Simulation summary

Cs2ZnGeTe4 in I-42m by r2SCAN+rVV10 -> DOS effective mass m$_{d}$* of the conduction band 0.43 mₑ, effective density of states in the conduction band at 300 K 7.1e+18 per cm³, E$_{CB2}$ − E$_{CB1}$ 1.93 eV, hole effective mass 0.79 mₑ, DOS effective mass m*$_{DOS}$ (holes) 1.5 mₑ, N$_{v}$ at 300 K 4.7e+19 per cm³